LAK on r2SCAN geometries predicts that an O atom (bonded to 1 In, 1 Ga and 2 Zn; 3.28 Å from the defect) at an O vacancy holding two H (charge 0; as two H on metals; the missing O was bonded to 1 In, 1 Ga and 1 Zn; nearest metals Ga at 1.9 Å, Zn at 2.3 Å, In at 2.5 Å, Ga at 2.8 Å and Ga at 3.1 Å) in InGaZnO4 in the amorphous state (remark: such values missed their lab check; a learned potential made the glass; includes a lasting rearrangement of the glass) has a quadrupole coupling C_Q of ¹⁷O of 0.93 MHz.